Ge4S3Se (P-1), Sb at the S position (Sb_S), atomically ordered alloy, substitution at the 2i Wyckoff site, 3 neighbouring Ge atoms, average site–Ge distance 2.44 Å by DD-RSH-CAM => nearest-neighbour distance dNN of Sb (neighbour: Ge), charge +1 2.70 angstrom, off-center displacement of Sb (charge state +1) 0.44 angstrom, nearest-neighbour distance dNN of Sb (neighbour: Ge), charge 0 2.70 angstrom, off-center displacement of Sb (charge state 0) 0.12 angstrom, nearest-neighbour distance dNN of Sb (neighbour: Ge), charge -1 2.69 angstrom, off-center displacement of Sb (charge state -1) 0.21 angstrom